LAK gives Cu substituting for Al in α-Al2O3 (R-3c) (1 in 16) a total spin moment m_s of the cell of 2.003 μB and a largest local spin magnetic moment μ_spin of 1.023 μB.
mTASK predicts that a vanadium-for-Si substitution in Cu₂HgSiS₂Se₂ (C2, #5) (1 out of 4) has a total spin moment m_s of the cell of 1 μB and a largest local spin magnetic moment μ_spin of 1.897 μB.
r²SCAN+rVV10 gives a Cu-for-Ag substitution (Cu_{Ag}) in lenaite (AgFeS₂) (1 out of 16) a total spin moment m_s of the cell of 0.000 μB and a largest local spin magnetic moment μ_spin of 3.462 μB.
optB88-vdW gives a P-for-Se substitution (P_{Se}) in skippenite (Bi₂Se₂Te) (R3̄m, #166) (1 out of 14) (remark: doubtful) a total spin moment m_s of the cell of 0.226 μB and a largest local spin magnetic moment μ_spin of 0.031 μB.
r²SCAN+rVV10 predicts that Al substituting for Hf in HfS3 (P21/m) (1 in 8) has a total spin moment m_s of the cell of 1 μB and a largest local spin magnetic moment μ_spin of 0.145 μB.
TASK predicts that a Si-for-Sb substitution (Si_{Sb}) in Ca₃SbBr₃ (Pm3̄m, #221) (1 out of 4) has a total spin moment m_s of the cell of 1 μB and a largest local spin magnetic moment μ_spin of 0.199 μB.
r²SCAN+D3(BJ) predicts that a P-for-Te substitution (P_{Te}) in K₂Li₂SeTe (P4mm, #99) (1 out of 4) has a total spin moment m_s of the cell of 1 μB and a largest local spin magnetic moment μ_spin of 0.489 μB.
SCAN gives a Cr-for-Hf substitution (Cr_{Hf}) in t-HfO₂ (1 out of 8) a total spin moment m_s of the cell of 2 μB and a largest local spin magnetic moment μ_spin of 1.893 μB.
PBEsol+SOC predicts that a Ti-for-Bi substitution (Ti_{Bi}) in Bi₂Ge₃O₉ (P6₃/m, #176) (1 out of 4) has a total spin moment m_s of the cell of 0.991 μB, a largest local spin magnetic moment μ_spin of 0.763 μB and a magnitude of the largest atomic orbital magnetic moment of 0.003 μB.
r²SCAN0 predicts that a neutral Os vacancy in Rb2OsO2F4 (C2/m) (36-atom cell) (remark: doubtful) has a total spin moment m_s of the cell of 2 μB.
LAK predicts that a neutral Al monovacancy (V_{Al}) (site 2 of 2) in Ga₃Al₄As₇ (gallium aluminum arsenide) (Imm2, #44) (supercell of 28 atoms) (remark: doubtful: the moment doesn't fit the electron count, so bands are partly filled on this k-mesh) has a total spin moment m_s of the cell of 1.222 μB and a largest local spin magnetic moment μ_spin of 0.240 μB.
GGA-PBEsol gives a Co-for-Cu substitution (Co_{Cu}) (site 2 of 2) in Cu₂NiSnO₄ (copper nickel tin oxide) (P2/m, #10) (with 12.5% cobalt) a total spin moment m_s of the cell of 10 μB and a largest local spin magnetic moment μ_spin of 1.825 μB.
GGA-PBEsol predicts that a neutral Mn monovacancy (V_{Mn}) in HMnOCl (Cmc2₁, #36) (supercell of 32 atoms) has a total spin moment m_s of the cell of 5.03 μB and a largest local spin magnetic moment μ_spin of 4.245 μB.
r²SCAN gives a Ti-for-Bi substitution (Ti_{Bi}) in YCd₂BiO₆ (yttrium cadmium bismuth oxide) (R3, #146) (1 out of 4) a total spin moment m_s of the cell of 1 μB and a largest local spin magnetic moment μ_spin of 0.206 μB.
rVV10 predicts that Bi substituting for Si in InSiTe3 (P-31m) (16.7% Bi) (remark: doubtful) has a total spin moment m_s of the cell of 0.248 μB and a largest local spin magnetic moment μ_spin of 0.040 μB.
GGA-PBEsol gives a Se-for-Al substitution (Se_{Al}) in gahnite (ZnAl₂O₄) (1 out of 16) a total spin moment m_s of the cell of 1 μB and a largest local spin magnetic moment μ_spin of 0.348 μB.
GGA-PBEsol predicts that a Bi-for-Po substitution (Bi_{Po}) in La₂S₂Po (P3̄m1, #164) (with 16.7% bismuth) (remark: doubtful: the moment doesn't fit the electron count, so bands are partly filled on this k-mesh) has a total spin moment m_s of the cell of 0.544 μB and a largest local spin magnetic moment μ_spin of 0.139 μB.
r²SCAN+D3(BJ) predicts that a N-for-O substitution (N_{O}) in HHgOF (P2₁2₁2₁, #19) (1 out of 8) has a total spin moment m_s of the cell of 1 μB and a largest local spin magnetic moment μ_spin of 0.208 μB.
AM05 gives neutral Cu in an interstitial position (Cuᵢ) in LaNbO₄ (lanthanum niobium oxide) (P2/c, #13) (supercell of 24 atoms) (remark: doubtful: the run may have ended in a false, metastable or unconverged electronic or spin state) a total spin moment m_s of the cell of 0.000 μB and a largest local spin magnetic moment μ_spin of 0.000 μB.
r²SCAN predicts that a neutral Cr-on-Al antisite defect (Cr_{Al}) (next to 12 Al) in CrAl₇ intermetallic (Fm3̄m, #225) (supercell of 32 atoms) (remark: doubtful) has a total spin moment m_s of the cell of 16.08 μB.
optB86b-vdW predicts that a Tl-for-Hg substitution (Tl_{Hg}) in CdHgTe₂ (cadmium mercury telluride) (P3m1, #156) (1 out of 9) (remark: doubtful) has a total spin moment m_s of the cell of 0.499 μB and a largest local spin magnetic moment μ_spin of 0.078 μB.
MVS gives a Cl-for-N substitution (Cl_{N}) in rocksalt AlN (with 6.25% chlorine) (remark: doubtful: the moment doesn't fit the electron count, so bands are partly filled on this k-mesh) a total spin moment m_s of the cell of 1.188 μB and a largest local spin magnetic moment μ_spin of 0.071 μB.
GGA-PBEsol gives a Ta-for-Hg substitution (Ta_{Hg}) in metacinnabar (HgS) (1 out of 16) (remark: doubtful) a total spin moment m_s of the cell of 0.406 μB and a largest local spin magnetic moment μ_spin of 0.202 μB.
HSE gives P substituting for S in PuS (Fm-3m) (1 in 16) a total spin moment m_s of the cell of 88.52 μB and a largest local spin magnetic moment μ_spin of 5.043 μB.